InSiTe in R-3m, #166, at 600 K; r2SCAN+rVV10; median v_g (heat carriers, highest-κ direction): 1.6 km/s; median relaxation time τ of the heat carriers in the direction of maximum thermal conductivity: 24 ps
tetragonal calcium dichloride, negative charge carriers (e⁻); r2SCAN+SOC; Seebeck coefficient α for a doping density of 1e+18/cm³ at room temperature: -490 μV/K; Seebeck coefficient α for a doping density of 1e+19/cm³ at room temperature: -294 μV/K; Seebeck coefficient α for a doping density of 1e+20/cm³ at room temperature: -124 μV/K; Seebeck coefficient α for a doping density of 1e+21/cm³ at room temperature: -62 μV/K
Cu3AsSeS3 in Cm, #8; HSE06+SOC; relaxation-time-normalized electrical conductivity of the undoped crystal at room temperature: 0.00069 ×10¹⁸ per Ω m s; relaxation-time-normalized electrical conductivity of the undoped crystal at 600 K: 0.10 ×10¹⁸ per Ω m s; relaxation-time-normalized electrical conductivity of the undoped crystal at 900 K: 0.74 ×10¹⁸ per Ω m s
BaTmFe4O7 in P2_1, #4; r2SCAN+U and HSE06 (remark: signs depend on the cell's orientation); piezo constant e14: -0.26 C/m2; piezo constant e16: 0.62 C/m2; piezo constant e21: 0.49 C/m2; piezo constant e22: 0.04 C/m2; piezo constant e23: -0.49 C/m2; piezo constant e25: -0.45 C/m2
Ge7Si9 in Pm, #6, at 600 K; r²SCAN; single-grain lattice thermal conductivity κ_l (a axis, 100 nm grain): 3.9 W/(m·K); b-axis lattice thermal conductivity of a single 100 nm grain: 10 W/(m·K); phonon thermal conductivity in the c direction inside one 100 nm grain: 3.9 W/(m·K)
Er3BeCrS7 in P6_3, #173; r2SCAN and PBEsol+U; static ε_r: 16.7
KLiYF5 (potassium lithium yttrium fluoride) in P2_1/c, #14, holes in the valence band; r2SCAN+SOC (remark: The holes are so heavy that they may hop rather than move in bands, which the calculation assumes); Seebeck coefficient α for a doping density of 1e+18/cm³ at room temperature: 795 μV/K; Seebeck coefficient α for a doping density of 1e+19/cm³ at room temperature: 596 μV/K; Seebeck coefficient α for a doping density of 1e+20/cm³ at room temperature: 398 μV/K; Seebeck coefficient α for a doping density of 1e+21/cm³ at room temperature: 195 μV/K
MgSO4 (anhydrous magnesium sulfate) in Cmcm, #63, at 300 K; r²SCAN; Λ_median of heat-carrying phonons: 19 nm; median v_g (heat carriers): 3.7 km/s; median relaxation time of heat-carrying phonons: 5.1 ps
Ag2SiTe2Se in Cmc2_1, #36, negative charge carriers (e⁻); HSE06+SOC; Seebeck coefficient α for a doping density of 1e+18/cm³ at 900 K: -504 μV/K; Seebeck coefficient α for a doping density of 1e+19/cm³ at 900 K: -321 μV/K; Seebeck coefficient α for a doping density of 1e+20/cm³ at 900 K: -186 μV/K; Seebeck coefficient α for a doping density of 1e+21/cm³ at 900 K: -91 μV/K
La2MnZnAs2O2 in P-4m2, #115; r²SCAN (remark: without LO-TO splitting); highest Γ-point phonon frequency: 427 cm^-1
TaO2F (tantalum dioxide fluoride) in Imma, #74, holes in the valence band; HSE06+SOC; Seebeck coefficient α for a doping density of 1e+18/cm³ at 900 K: 800 μV/K; Seebeck coefficient α for a doping density of 1e+19/cm³ at 900 K: 602 μV/K; Seebeck coefficient α for a doping density of 1e+20/cm³ at 900 K: 404 μV/K; Seebeck coefficient α for a doping density of 1e+21/cm³ at 900 K: 208 μV/K
MgZn4Te5 in P3m1, #156, holes in the valence band; r2SCAN+SOC; Seebeck coefficient α for a doping density of 1e+18/cm³ at room temperature: 357 μV/K; Seebeck coefficient α for a doping density of 1e+19/cm³ at room temperature: 177 μV/K; Seebeck coefficient α for a doping density of 1e+20/cm³ at room temperature: 106 μV/K; Seebeck coefficient α for a doping density of 1e+21/cm³ at room temperature: 28 μV/K